Simulation summary

At the DFT (r2SCAN) level, the 119Sn Mössbauer effect in tetragonal Zr$_2$Sn [P4/nmm] shows a Sn isomer shift relative to CaSnO$_3$ or SnO$_2$ of 1.66 mm/s, a ΔE$_Q$(Sn) of 0.30 mm/s, an electric field gradient V$_{zz}$ at Sn of -3.63 ×10²¹ V/m² and an asymmetry parameter η of the Sn EFG tensor of 0.19. According to DFT (r2SCAN), the 119Sn Mössbauer spectrum of CaCu4Sn2 [I4/mcm] has a Sn isomer shift relative to CaSnO$_3$ or SnO$_2$ of 1.57 mm/s, a ΔE$_Q$(Sn) of 0.73 mm/s, an electric field gradient V$_{zz}$ at Sn of -8.44 ×10²¹ V/m² and an asymmetry parameter η of the Sn EFG tensor of 0.56. According to DFT (r2SCAN), the 119Sn Mössbauer spectrum of Ba2GaSn [P21/m] has a Sn isomer shift relative to CaSnO$_3$ or SnO$_2$ of 1.95 mm/s, a ΔE$_Q$(Sn) of 0.98 mm/s, an electric field gradient V$_{zz}$ at Sn of -10.4 ×10²¹ V/m² and an asymmetry parameter η of the Sn EFG tensor of 0.91. At the r2SCAN+rVV10 level, the 119Sn Mössbauer effect in monoclinic NaAuSnTe$_2$ [P2/c] shows a Sn isomer shift relative to CaSnO$_3$ or SnO$_2$ of 2.99 mm/s, a ΔE$_Q$(Sn) of -1.08 mm/s, an electric field gradient V$_{zz}$ at Sn of 12.9 ×10²¹ V/m² and an asymmetry parameter η of the Sn EFG tensor of 0.27. According to DFT (r2SCAN), the 119Sn Mössbauer effect in monoclinic Sr$_8$InSn$_2$ [C2/m] has a Sn isomer shift relative to CaSnO$_3$ or SnO$_2$ of 1.89 mm/s. At the DFT (r2SCAN) level, the 119Sn Mössbauer effect in orthorhombic Mg$_5$Ni$_6$Sn [Cmmm] shows a Sn isomer shift relative to CaSnO$_3$ or SnO$_2$ of 1.34 mm/s, a ΔE$_Q$(Sn) of -0.06 mm/s, an electric field gradient V$_{zz}$ at Sn of 0.77 ×10²¹ V/m² and an asymmetry parameter η of the Sn EFG tensor of 0.05. According to r2SCAN+rVV10, the 119Sn Mössbauer effect in monoclinic Tl$_3$MnSn$_2$Te$_6$ [C2/m] has a Sn isomer shift relative to CaSnO$_3$ or SnO$_2$ of 2.68 mm/s, a ΔE$_Q$(Sn) of -0.07 mm/s, an electric field gradient V$_{zz}$ at Sn of 0.86 ×10²¹ V/m² and an asymmetry parameter η of the Sn EFG tensor of 0.13. According to DFT (r2SCAN), the 119Sn Mössbauer spectrum of Nb5GaSn2 [I4/mcm] has a Sn isomer shift relative to CaSnO$_3$ or SnO$_2$ of 1.55 mm/s, a ΔE$_Q$(Sn) of -0.87 mm/s, an electric field gradient V$_{zz}$ at Sn of 10.5 ×10²¹ V/m² and an asymmetry parameter η of the Sn EFG tensor of 0.09. According to r2SCAN+rVV10, the 119Sn Mössbauer effect in trigonal ThSnI$_6$ [P$\bar{3}$1c] has a Sn isomer shift relative to CaSnO$_3$ or SnO$_2$ of 3.99 mm/s, a ΔE$_Q$(Sn) of -0.02 mm/s, an electric field gradient V$_{zz}$ at Sn of 0.29 ×10²¹ V/m² and an asymmetry parameter η of the Sn EFG tensor of 0.00. At the DFT (r2SCAN) level, the 119Sn Mössbauer effect in monoclinic AgSnVO$_5$ [C2/c] shows a Sn isomer shift relative to CaSnO$_3$ or SnO$_2$ of 0.05 mm/s, a ΔE$_Q$(Sn) of 1.45 mm/s, an electric field gradient V$_{zz}$ at Sn of -17.5 ×10²¹ V/m² and an asymmetry parameter η of the Sn EFG tensor of 0.13. At the DFT (r2SCAN) level, the 119Sn Mössbauer spectrum of Mg5Pd6Sn [Cmmm] shows a Sn isomer shift relative to CaSnO$_3$ or SnO$_2$ of 1.41 mm/s and a ΔE$_Q$(Sn) of -0.03 mm/s. At the r2SCAN+rVV10 level, the 119Sn Mössbauer effect in orthorhombic KNa$_2$Sn$_2$I$_7$ [Imm2] shows a Sn isomer shift relative to CaSnO$_3$ or SnO$_2$ of 3.85 mm/s, a ΔE$_Q$(Sn) of 0.17 mm/s, an electric field gradient V$_{zz}$ at Sn of 1.78 ×10²¹ V/m² and an asymmetry parameter η of the Sn EFG tensor of 0.99. At the DFT (r2SCAN) level, the 119Sn Mössbauer spectrum of Au8Zn2Sn [C2/m] shows a Sn isomer shift relative to CaSnO$_3$ or SnO$_2$ of 2.27 mm/s, a ΔE$_Q$(Sn) of 0.95 mm/s, an electric field gradient V$_{zz}$ at Sn of -10.8 ×10²¹ V/m² and an asymmetry parameter η of the Sn EFG tensor of 0.62. According to r2SCAN+rVV10, the 119Sn Mössbauer spectrum of SnBiSb2 [R-3m] has a Sn isomer shift relative to CaSnO$_3$ or SnO$_2$ of 2.50 mm/s, a ΔE$_Q$(Sn) of -0.04 mm/s, an electric field gradient V$_{zz}$ at Sn of 0.44 ×10²¹ V/m² and an asymmetry parameter η of the Sn EFG tensor of 0.00. According to DFT (r2SCAN), the 119Sn Mössbauer effect in tetragonal LaAlSn [I4$_1$md] has a Sn isomer shift relative to CaSnO$_3$ or SnO$_2$ of 1.64 mm/s, a ΔE$_Q$(Sn) of 0.45 mm/s, an electric field gradient V$_{zz}$ at Sn of -5.35 ×10²¹ V/m² and an asymmetry parameter η of the Sn EFG tensor of 0.16. According to DFT (r2SCAN), the 119Sn Mössbauer effect in hexagonal Y$_3$Rh$_2$IrSn$_3$ [P$\bar{6}$2m] has a Sn isomer shift relative to CaSnO$_3$ or SnO$_2$ of 1.64 mm/s, a ΔE$_Q$(Sn) of -0.27 mm/s, an electric field gradient V$_{zz}$ at Sn of 3.12 ×10²¹ V/m² and an asymmetry parameter η of the Sn EFG tensor of 0.46.